Relaxed structures from a DFT study of the etch step (*Ge)2(*GeH)Ge(OH) + HCl(g) → (*Ge)(*GeH)GeCl(OH) + *GeH (HCl breaking the Ge-Ge back bond) on Ge(100)-(2×1), with one OH and one H on each dimer, and every OH on the same side of the row

They can include metastable forms, forms that only their symmetry keeps from distorting, and reference structures, such as a clean host or a free molecule. Many lattices were held, and may come from another functional. Learned potentials proposed many of the starting structures, and made any amorphous part.

A slab (56 Ge, 24 H and 4 O atoms), relaxed in r2SCAN+rVV10 with the first 32 atoms held:
84
Lattice="11.3135 0 0 0 11.3135 0 0 0 25" pbc="T T F"
H 3.679 0.85 6.012
H 9.329 0.845 6
H 4.81 1.982 6.005
H 10.466 1.981 6.005
H 0.845 3.673 6
H 6.507 3.678 6.011
H 1.98 4.81 6.005
H 7.639 4.811 6.005
H 3.673 6.502 6
H 9.335 6.507 6.012
H 4.809 7.637 6.005
H 10.467 7.639 6.005
H 0.85 9.335 6.012
H 6.502 9.33 6
H 1.982 10.467 6.005
H 7.637 10.466 6.005
Ge 2.828 0 6.94
Ge 8.485 0 6.94
Ge 0 2.828 6.94
Ge 5.657 2.828 6.94
Ge 2.828 5.657 6.94
Ge 8.485 5.657 6.94
Ge 0 8.485 6.94
Ge 5.657 8.485 6.94
Ge 1.414 1.414 8.354
Ge 7.071 1.414 8.354
Ge 4.243 4.243 8.354
Ge 9.899 4.243 8.354
Ge 1.414 7.071 8.354
Ge 7.071 7.071 8.354
Ge 4.243 9.899 8.354
Ge 9.899 9.899 8.354
Ge 11.293 0.021 9.763
Ge 8.508 2.808 9.764
Ge 2.805 2.851 9.765
Ge 0.018 5.636 9.764
Ge 5.637 5.677 9.764
Ge 2.852 8.464 9.764
Ge 8.462 8.508 9.765
Ge 5.676 11.292 9.764
Ge 4.242 1.415 11.099
Ge 7.077 4.247 11.099
Ge 9.897 7.072 11.1
Ge 1.42 9.905 11.097
Ge 9.899 1.413 11.257
Ge 1.409 4.241 11.258
Ge 4.243 7.07 11.257
Ge 7.067 9.899 11.259
Ge 2.834 0 12.478
Ge 5.672 2.819 12.465
Ge 8.491 5.656 12.481
Ge 0.012 8.48 12.463
Ge 8.481 0.002 12.715
Ge 11.309 2.827 12.721
Ge 2.824 5.657 12.711
Ge 5.654 8.484 12.721
Ge 1.487 1.347 14.031
Ge 7.001 1.484 14.033
Ge 4.321 4.17 13.997
Ge 9.825 4.311 14.036
Ge 7.141 7 14.032
Ge 1.343 7.141 14.025
Ge 9.976 9.829 14.004
Ge 4.168 9.969 14.034
Ge 5.146 0.509 15.295
Ge 3.385 2.305 15.26
Ge 7.971 3.336 15.304
Ge 6.192 5.117 15.268
Ge 10.806 6.166 15.294
Ge 9.038 7.959 15.261
Ge 2.315 8.99 15.298
Ge 0.539 10.776 15.267
H 11.185 5.807 16.749
H 5.517 0.149 16.751
H 8.34 2.965 16.757
H 2.679 8.615 16.752
O 0.127 0.032 16.928
O 3.034 2.925 16.918
O 5.767 5.675 16.928
O 8.688 8.587 16.917
H 5.128 5.079 17.34
H 10.802 10.754 17.347
H 2.504 2.297 17.422
H 8.141 7.972 17.421

A slab (56 Ge, 24 H and 4 O atoms), relaxed in r2SCAN+rVV10 with the first 32 atoms held:
84
Lattice="11.3135 0 0 0 11.3135 0 0 0 25" pbc="T T F"
H 3.679 0.85 6.012
H 9.329 0.845 6
H 4.81 1.982 6.005
H 10.466 1.981 6.005
H 0.845 3.673 6
H 6.507 3.678 6.011
H 1.98 4.81 6.005
H 7.639 4.811 6.005
H 3.673 6.502 6
H 9.335 6.507 6.012
H 4.809 7.637 6.005
H 10.467 7.639 6.005
H 0.85 9.335 6.012
H 6.502 9.33 6
H 1.982 10.467 6.005
H 7.637 10.466 6.005
Ge 2.828 0 6.94
Ge 8.485 0 6.94
Ge 0 2.828 6.94
Ge 5.657 2.828 6.94
Ge 2.828 5.657 6.94
Ge 8.485 5.657 6.94
Ge 0 8.485 6.94
Ge 5.657 8.485 6.94
Ge 1.414 1.414 8.354
Ge 7.071 1.414 8.354
Ge 4.243 4.243 8.354
Ge 9.899 4.243 8.354
Ge 1.414 7.071 8.354
Ge 7.071 7.071 8.354
Ge 4.243 9.899 8.354
Ge 9.899 9.899 8.354
Ge 11.293 0.019 9.764
Ge 8.504 2.804 9.764
Ge 2.806 2.852 9.765
Ge 0.022 5.64 9.763
Ge 5.636 5.676 9.764
Ge 2.848 8.46 9.764
Ge 8.462 8.509 9.764
Ge 5.678 11.297 9.764
Ge 4.247 1.423 11.101
Ge 7.069 4.239 11.098
Ge 9.905 7.079 11.096
Ge 1.414 9.897 11.1
Ge 9.896 1.409 11.257
Ge 1.415 4.246 11.258
Ge 4.239 7.065 11.258
Ge 7.071 9.903 11.258
Ge 5.657 2.834 12.487
Ge 8.505 5.643 12.454
Ge 0.001 8.488 12.485
Ge 2.848 11.3 12.463
Ge 8.482 0 12.726
Ge 11.31 2.828 12.709
Ge 2.827 5.656 12.728
Ge 5.655 8.483 12.707
Ge 1.495 1.341 13.99
Ge 6.998 1.487 14.033
Ge 4.313 4.178 14.049
Ge 9.834 4.31 14.028
Ge 7.154 6.992 13.979
Ge 1.34 7.143 14.034
Ge 9.965 9.832 14.046
Ge 4.179 9.964 14.033
Ge 5.146 0.508 15.299
Ge 3.362 2.283 15.268
Ge 7.98 3.336 15.295
Ge 6.225 5.138 15.257
Ge 10.799 6.165 15.297
Ge 9.011 7.935 15.265
Ge 2.32 8.993 15.297
Ge 0.562 10.793 15.258
H 5.516 0.143 16.753
H 8.347 2.975 16.752
H 11.168 5.795 16.75
H 2.681 8.635 16.756
O 0.239 0.131 16.913
O 2.92 2.823 16.93
O 5.918 5.807 16.909
O 8.545 8.459 16.925
H 2.273 2.221 17.319
H 7.872 7.866 17.285
H 5.388 5.205 17.445
H 11.014 10.836 17.435

A slab (1 Cl, 56 Ge, 25 H and 4 O atoms), relaxed in r2SCAN+rVV10 with the first 32 atoms held:
86
Lattice="11.3135 0 0 0 11.3135 0 0 0 25" pbc="T T F"
H 3.679 0.85 6.012
H 9.329 0.845 6
H 4.81 1.982 6.005
H 10.466 1.981 6.005
H 0.845 3.673 6
H 6.507 3.678 6.011
H 1.98 4.81 6.005
H 7.639 4.811 6.005
H 3.673 6.502 6
H 9.335 6.507 6.012
H 4.809 7.637 6.005
H 10.467 7.639 6.005
H 0.85 9.335 6.012
H 6.502 9.33 6
H 1.982 10.467 6.005
H 7.637 10.466 6.005
Ge 2.828 0 6.94
Ge 8.485 0 6.94
Ge 0 2.828 6.94
Ge 5.657 2.828 6.94
Ge 2.828 5.657 6.94
Ge 8.485 5.657 6.94
Ge 0 8.485 6.94
Ge 5.657 8.485 6.94
Ge 1.414 1.414 8.354
Ge 7.071 1.414 8.354
Ge 4.243 4.243 8.354
Ge 9.899 4.243 8.354
Ge 1.414 7.071 8.354
Ge 7.071 7.071 8.354
Ge 4.243 9.899 8.354
Ge 9.899 9.899 8.354
Ge 11.294 0.02 9.764
Ge 8.507 2.808 9.761
Ge 2.808 2.851 9.767
Ge 0.022 5.634 9.763
Ge 5.635 5.678 9.766
Ge 2.853 8.462 9.763
Ge 8.466 8.505 9.765
Ge 5.673 11.293 9.764
Ge 4.244 1.418 11.106
Ge 7.079 4.247 11.097
Ge 9.905 7.07 11.098
Ge 1.415 9.894 11.096
Ge 9.901 1.418 11.253
Ge 1.425 4.25 11.262
Ge 4.237 7.067 11.262
Ge 7.065 9.895 11.253
Ge 5.661 2.84 12.473
Ge 8.492 5.659 12.473
Ge 0.032 8.456 12.47
Ge 2.83 11.307 12.475
Ge 11.31 2.844 12.711
Ge 2.822 5.668 12.742
Ge 5.656 8.477 12.717
Ge 8.485 11.311 12.7
Ge 1.442 1.321 14.025
Ge 7.023 1.498 14.011
Ge 4.343 4.216 14.039
Ge 9.839 4.329 14.029
Ge 7.136 6.992 14.025
Ge 9.976 9.817 13.972
Ge 4.155 9.947 14.031
Ge 1.344 7.134 14.079
Ge 3.417 2.24 15.124
Ge 9.024 7.965 15.24
Ge 5.186 0.476 15.273
Ge 8.012 3.327 15.297
Ge 6.251 5.097 15.309
Ge 10.785 6.178 15.324
Ge 2.311 8.996 15.33
Ge 0.511 10.749 15.28
H 8.377 2.94 16.746
H 5.476 0.2 16.767
Cl 2.83 5.545 16.801
H 11.09 5.816 16.788
H 2.689 8.674 16.788
O 2.93 2.763 16.947
O 8.656 8.637 16.877
O 0.015 11.268 16.927
H 2.864 3.856 16.97
O 5.937 5.5 17.021
H 4.977 5.665 17.129
H 10.644 10.676 17.268
H 8.152 8.011 17.411
H 3.575 2.492 17.614
